Calculated properties

At the r2SCAN molecular dynamics level, the recoil ejection of O from the surface of uncovered (-111) face of ZrO2 in the monoclinic phase (kick along the outward normal to the O atom, which has 3 O-Zr bonds to the surface and lies 0.45 Å below the highest atom, 1.33 nm² cell at 0 K, one trajectory after a recoil of 10.53 eV) shows a kinetic energy of the O along the normal (at 4.86 fs) of 9.39 eV, a kinetic energy of the O along the normal (at 10.25 fs) of 6.78 eV, a kinetic energy of the O along the normal (at 15.64 fs) of 4.45 eV, a kinetic energy of the O along the normal (at 23.83 fs) of 2.81 eV, a kinetic energy of the O along the normal (at 33.71 fs) of 2.02 eV and a kinetic energy of the O along the normal (at 43.21 fs) of 1.54 eV.
According to r2SCAN meta-GGA, an O vacancy holding two H in amorphous In-Ga oxide (In:Ga = 3:1) (mean over sites) (remark: a learned potential made the glass; not checked against measurements; the RPA puts such levels lower in energy) has a transition level below conduction band (+2/0) of -1.10 eV and a transition level below conduction band (+2/0, after any downhill hop at each charge) of -1.00 eV.
At the HSE06 (relaxed in HSE06) level, interstitial O in amorphous In-Ga-Zn oxide (In:Ga:Zn = 1:4:1) (mean over sites) (remark: a learned potential made the glass; not checked against measurements, and a related check on crystals missed) shows a transition level below conduction band (0/-1) of 0.91 eV, a transition level below conduction band (-1/-2) of 1.70 eV, a transition level above valence band (0/-2) of 1.71 eV, a transition level above valence band (0/-1) of 2.10 eV and a transition level above valence band (-1/-2) of 1.31 eV.
According to LAK on r2SCAN geometries, an O atom (bonded to 3 In and 1 Zn; 3.88 Å from the defect) at interstitial H (charge -1; as H on metal; nearest metals Zn at 1.5 Å, In at 2.2 Å, Zn at 2.5 Å, In at 2.6 Å and Zn at 2.8 Å) in amorphous In-Zn oxide (In:Zn = 1:2) (remark: such values missed their lab check; a learned potential made the glass; usually not the lowest form at this charge; includes a lasting rearrangement of the glass) has a quadrupole coupling C_Q of ¹⁷O of 3.33 MHz.
At the r2SCAN+rVV10//rev-vdW-DF2 level, the dissociation of adsorbed AlH2 into adsorbed AlH and H on Rh(111) (remark: this method puts whole depositions too far uphill; a bond is so stretched that an adsorbate may be little more than its pieces; the slab's lower magnetic state isn't used) shows a reaction energy (each species adsorbed separately) of -0.03 eV.
According to LAK on r2SCAN geometries, an O atom (bonded to 3 Ga; 3.55 Å from the defect) at interstitial H (charge +1; as a hydroxyl; nearest metals Ga at 2.4 Å, Zn at 2.5 Å, In at 2.7 Å, Ga at 2.8 Å and In at 3.1 Å) in amorphous InGaZnO4 (remark: such values missed their lab check; a learned potential made the glass) has a quadrupole coupling C_Q of ¹⁷O of 5.39 MHz.
According to ωB97M-V//ωB97X-D3(BJ), the gas-phase dissociative electron attachment e⁻ + Ti(NH2)2(NMe2)2 → Ti(NH2)2(NMe2) + NMe2⁻ (remark: not checked against measurements) has a thermochemical threshold energy at 0 K of 2.63 eV.
At the PBE0-D3(BJ)//ωB97X-D3(BJ) level, the gas-phase dissociative ionization e⁻ + GaMe(hfac) → Ga(hfac) + CH3⁺ + 2 e⁻ (hfac: hexafluoroacetylacetonato) (remark: not checked against measurements) shows a thermochemical threshold energy at 0 K of 11.45 eV.
According to r2SCAN (VASP), Si_Al at the (111) CTB in cubic Al3Sc (scandium trialuminide) (space group #221) (a mirror twin) has a Bader charge of Si (on the site nearest the fault plane) of -2.0 e, a shortest Si-Al distance (on the site nearest the fault plane) of 2.626 Å, a displacement of Si off its site (on the site nearest the fault plane) of 0.13 Å, a Bader charge of Si (far from the fault) of -1.6 e, a shortest Si-Sc distance (far from the fault) of 2.826 Å and a displacement of Si off its site (far from the fault) of 0.00 Å.
At the B2GP-PLYP-D3(BJ)//ωB97X-D3(BJ) level, the gas-phase dissociative ionization e⁻ + Mg(NEt2)(OH) → Mg(OH) + NEt2⁺ (rearranged) + 2 e⁻ (remark: not checked against measurements) shows a thermochemical threshold energy at 0 K of 8.06 eV.
At the r2SCAN+rVV10 on rev-vdW-DF2 geometries level, an ordered monolayer of the carboxylic acid C13H26O2 (R-COOH → RCOO* + H*, R = dodecyl, H* on a surface anion) on bare (-111) surface of the monoclinic polymorph of HfO2 (2.29 molecules per nm², 1 per cell) (remark: not checked against measurements) shows a reaction energy per molecule (from the uncoated surface and the gas, negative if favourable) of -3.71 eV.
According to PBE0-D3(BJ)//ωB97X-D3(BJ), gaseous RuO(OH) (name: hydroxooxoruthenium) (remark: not checked against measurements; a ground state's spin is unsure) has a vertical ionization energy of 8.51 eV, an adiabatic ionization energy of 8.41 eV, a vertical electron affinity of 1.37 eV, an adiabatic electron affinity of 1.50 eV and an anion vertical detachment energy of 1.59 eV.
At the ωB97M-V//ωB97X-D3(BJ) level, dissociative electron attachment to gas-phase PF2Cl yielding PFCl⁻ + F (remark: not checked against measurements) shows a thermochemical threshold energy at 0 K of 4.13 eV.
At the HSE06 ΔSCF on r2SCAN+rVV10 geometries level, a Xe atom (no bond to the surface) of reacted XeF2 (split into Xe (with no bond to the surface) and 2 × F (on Si)) on Si(100)(2×1) with 0.5 ML OH and 0.5 ML H paired on each dimer, with OH confined to one side of the row (coverage 0.85 per nm²) (remark: its lab check passed, but had no case like this; other products may be lower) shows a core-level Xe 3d5/2 binding energy (from the vacuum level of the adsorbate-free surface, calibrated to one measured line) of 674.85 eV.
According to transition-state theory on optB88-vdW//r2SCAN+rVV10, the reaction [C2H3O2]* + Hf(NMe2)4 → NMe2* + [C2H3O2]Hf(NMe2)3* (Hf(NMe2)4 = tetrakis(dimethylamido)hafnium) at a full inhibitor layer of acetic acid (bound by AcOH + OH* → C2H3O2* + H2O; 5.4 per nm²), less one molecule per cell, on amorphous Al2O3 with 7.2 OH per nm² (1.11 nm² cell, gas at 10 Pa) (remark: not checked against measurements; in the adsorbed product the ligand only bridges to the surface; one patch of a glass that a learned potential made; the reference layer relaxed to a lower form; the slab has a lower form; with estimated vibrations) has a log10 of the reverse rate constant in s⁻¹ (250 °C) of -1.3.
According to rev-vdW-DF2, the AlH2/Ir(111) adsorption system (remark: a bond is so stretched that an adsorbate may be little more than its pieces) has a shortest bond from adsorbate Al to surface Ir of 2.49 Å, a shortest bond from adsorbate H to surface Ir of 1.62 Å and a Al-H bond length within the adsorbate of 1.58 Å.
According to ωB97X-D3(BJ), the gas-phase reaction RhF6 + N2H4 → Rh(NH2NH)F5 + HF has an activation entropy at 298 K and 1 bar (from separated reactants, quartet path) of -121.4 J/(mol K) and a zero-point contribution to the activation enthalpy (from separated reactants, quartet path) of -4.4 kJ/mol.
At the r2SCAN+rVV10 level, HfO2 (Pca2₁) doped with Ce at 25% of the cation sublattice (stress-free, one quasi-random Hf24Ce8O64 cell) shows a volume per cation site of 35.17 Å³ and a mean polar displacement of the anions from their fluorite sites of 0.238 Å.
At the harmonic transition-state theory on rev-vdW-DF2 level, the reaction CH3CH* → CH3* + CH* on Si-terminated hexagonal MoSi2(10-11) (remark: this method missed its lab check on barriers) shows a log10 of the forward rate constant in s⁻¹ (200 °C) of -5.2, a log10 of the forward rate constant in s⁻¹ (300 °C) of -2.0, a log10 of the forward rate constant in s⁻¹ (400 °C) of 0.2 and a log10 of the backward rate constant in s⁻¹ (300 °C, per site at unit coverages) of -3.2.
According to PBE0-D3(BJ)//ωB97X-D3(BJ), the gas-phase dissociative ionization e⁻ + n-C5H12 → CH3CHCH2CH2CH3 + H⁺ + 2 e⁻ (parent molecule: pentane) has a thermochemical threshold energy at 0 K of 17.63 eV.
At the transition-state theory on ωB97M-V//r2SCAN+rVV10 level, the reaction O-H* + MoOCl4 → O-MoCl4(OH)* on amorphous MoO3 with 4.1 OH per nm² (a model of molybdenum's native oxide) (1.46 nm² cell, gas at 10 Pa) (remark: r2SCAN+rVV10 missed its lab check on sticking probabilities; an upper limit; from a constrained structure, not a true saddle; one patch of a glass that a learned potential made; the product can fall back, so it assumes a further step that takes 1 s; with estimated vibrations) shows a log10 of the net rate per site in s⁻¹, ignoring competing reactions (150 °C) of -17.1, a log10 of the net rate per site in s⁻¹, ignoring competing reactions (250 °C) of -16.5, a log10 of the net rate per site in s⁻¹, ignoring competing reactions (350 °C) of -16.0 and a log10 of the net rate per site in s⁻¹, ignoring competing reactions (450 °C) of -15.7.
At the vdW-DF2 level, NEt3 adsorbed on bare Co(0001) (coverage 1.19 per nm², intact) (remark: the same calculation in r2SCAN+rVV10 missed its lab check) shows an adsorption energy (negative if bound) of -0.58 eV.
According to DFT-LDA, HfO2 in the tetragonal P42/nmc structure with Sr replacing 6.25% of the cations, charge-balanced by vacancies on 3.12% of the O sites (clamped to the polar phase's (111) plane at +2% biaxial strain, in its own lowest orientation, one quasi-random Hf30Sr2O62 cell) (remark: the same calculation in r2SCAN+rVV10 missed its lab check; the tetragonal cell is distorted, and is tetragonal only on average) has a mean static permittivity (at fixed strain) of 29.3, a static permittivity normal to the film (at fixed strain, with its fourfold axis at about 55° to the film's normal) of 22.5, a lowest principal static permittivity (at fixed strain) of 21.7, a middle principal static permittivity (at fixed strain) of 28.0 and a highest principal static permittivity (at fixed strain) of 38.0.
At the rev-vdW-DF2 level, an ordered monolayer of the sulfonic acid C8H18O3S (R-SO3H → RSO3* + H*, R = octyl, H* on a surface anion) on bare Cu2O(111) (4.84 molecules per nm², 3 per cell) (remark: a non-stoichiometric surface may be more stable; not every molecule is bonded to the surface; protons moved, so the layer isn't quite the equation's product; includes a rearrangement of the surface) shows a number of gauche bonds in the tails of 0 per cell, a mean number of bonds to the surface of 1 per molecule and a mean bond length from the molecule's O to the surface's Cu of 2.05 Å.